Calculated properties

r2SCAN predicts that the (10$\bar{1}$0) surface of hexagonal SnNi$_{2}$Zr in P6$_{3}$/mmc, no. 194 (11.0 Å film) has a surface energy of 2.2 J/m2.

MS-B86bl predicts that the (110) surface of cubic RhLiNa$_{2}$H$_{6}$ in Fm$\bar{3}$m, no. 225 (10.2 Å film) (remark: doubtful: it includes the strain energy of another functional's geometry) has a surface energy of 0.5 J/m2.

optPBE-vdW gives the (101) surface of tetragonal Zn$_{3}$AuIr$_{2}$ in P4/mmm, no. 123 (11.6 Å film) (remark: doubtful: it includes the strain energy of another functional's geometry) a surface energy of 1.7 J/m2.

rVV10 predicts that the (100) surface of TiVN in P4/nmm (4.5 Å film) (remark: doubtful: it includes the strain energy of another functional's geometry) has a surface energy of 2.9 J/m2.

PBEsol predicts that the (100) surface of monoclinic Ag$_{7}$Pd$_{5}$ in C2/m, no. 12 (12.9 Å film) has a surface energy of 1.4 J/m2.

r2SCAN+SOC gives the (110) surface of monoclinic Mo$_{10}$Ta in C2/m, no. 12 (4.1 Å film) (remark: doubtful: it includes the strain energy of another functional's geometry) a surface energy of 3.2 J/m2.

HSE06 predicts that the (010) surface of MoRuNi in P21/m (8.4 Å film) (remark: doubtful: it includes the strain energy of another functional's geometry) has a surface energy of 2.7 J/m2.

HSE06 predicts that the (100) surface of B19 AuTi martensite (13.8 Å film) (remark: doubtful: it includes the strain energy of another functional's geometry) has a surface energy of 1.6 J/m2.

PBEsol gives the (11$\bar{2}$0) surface of hexagonal ZnCo$_{3}$ in P$\bar{6}$m2, no. 187 (3.8 Å film) a surface energy of 2.4 J/m2.

HSE06 predicts that the (100) surface of beta-NaFeO2-type SnMgN$_{2}$ (14.8 Å film) has a surface energy of 1.8 J/m2.

r2SCAN+SOC gives the (110) surface of tetragonal CuTa in P4/nmm, no. 129 (7.9 Å film) (remark: doubtful: it includes the strain energy of another functional's geometry) a surface energy of 2.4 J/m2.

r2SCAN+SOC gives the (100) surface of LaPdGa2Si in Imm2 (12.5 Å film) a surface energy of 1.2 J/m2.

PBEsol predicts that the (110) surface of tetragonal PdTi in P4/mmm, no. 123 (15.8 Å film) has a surface energy of 2.2 J/m2.

HSEsol gives the (100) surface of tetragonal VGe$_{2}$ in I4/mmm, no. 139 (4.9 Å film) (remark: doubtful: it includes the strain energy of another functional's geometry) a surface energy of 1.9 J/m2.

vdW-DF-cx predicts that the (001) surface of monoclinic Sn$_{4}$Cu$_{2}$Sr$_{3}$ in C2/m, no. 12 (9.1 Å film) (remark: doubtful: it includes the strain energy of another functional's geometry) has a surface energy of 0.9 J/m2.

r2SCAN+rVV10 gives the (010) surface of monoclinic NiNaO$_{2}$ in P2$_{1}$/c, no. 14 (7.5 Å film) (remark: doubtful: it includes the strain energy of another functional's geometry) a surface energy of 1.4 J/m2.

mBEEF predicts that the (11$\bar{2}$0) surface of rhombohedral AlHf$_{6}$N in R$\bar{3}$, no. 148 (4.1 Å film) (remark: doubtful: it includes the strain energy of another functional's geometry) has a surface energy of 2.0 J/m2.

r2SCAN predicts that the (110) surface of monoclinic AgP$_{3}$O$_{8}$ in C2/m, no. 12 (12.3 Å film) has a surface energy of 1.4 J/m2.

HSE06 predicts that the (001) surface of YAlO3 in Pnma (5.2 Å film) has a surface energy of 1.4 J/m2.

r2SCAN+D3(BJ) gives the (100) surface of orthorhombic ordered FrBr$_{0.8}$I$_{0.2}$ in Immm, no. 71 (7.9 Å film) a surface energy of 0.2 J/m2.

r2SCAN gives the (110) surface of cubic RuBa$_{2}$LiO$_{6}$ in Fm$\bar{3}$m, no. 225 (5.6 Å film) a surface energy of 0.7 J/m2.

r2SCAN+SOC gives the (100) surface of tetragonal ZrHfCN in I$\bar{4}$m2, no. 119 (11.5 Å film) (remark: doubtful: it includes the strain energy of another functional's geometry) a surface energy of 1.6 J/m2.

WC gives the (11$\bar{2}$0) surface of trigonal Ni$_{3}$PdPt$_{2}$ in P3m1, no. 156 (5.3 Å film) (remark: doubtful: it includes the strain energy of another functional's geometry) a surface energy of 2.4 J/m2.

HSE06 gives the (110) surface of tetragonal Pd$_{8}$Rh in I4/mmm, no. 139 (17.4 Å film) (remark: doubtful: it includes the strain energy of another functional's geometry) a surface energy of 1.4 J/m2.

r2SCAN predicts that the (010) surface of orthorhombic PdRb$_{2}$O$_{2}$ in Immm, no. 71 (9.2 Å film) has a surface energy of 1.0 J/m2.

r2SCAN predicts that the (110) surface of tetragonal SnAg in I4/m, no. 87 (7.5 Å film) has a surface energy of 0.4 J/m2.

LDA predicts that the (10$\bar{1}$0) surface of rhombohedral AuLiH$_{2}$ in R$\bar{3}$m, no. 166 (9.1 Å film) (remark: doubtful: it includes the strain energy of another functional's geometry) has a surface energy of 0.7 J/m2.

TM predicts that the (11-20) surface of SrCuGe in P-6m2 (12.5 Å film) (remark: doubtful: it includes the strain energy of another functional's geometry) has a surface energy of 1.1 J/m2.

WC gives the (11-20) surface of Sr2AgO2Br in R-3m (6.0 Å film) a surface energy of 0.7 J/m2.

HSE06 predicts that the (110) surface of cubic InPtMg in F$\bar{4}$3m, no. 216 (11.1 Å film) (remark: doubtful: it includes the strain energy of another functional's geometry) has a surface energy of 0.9 J/m2.

PBEsol predicts that the (110) surface of tetragonal Zn$_{2}$PtTa in P4mm, no. 99 (4.0 Å film) has a surface energy of 1.9 J/m2.

r2SCAN+rVV10 predicts that the (11$\bar{2}$0) surface of rhombohedral Bi$_{2}$SrLi$_{4}$ in R$\bar{3}$m, no. 166 (4.8 Å film) has a surface energy of 0.6 J/m2.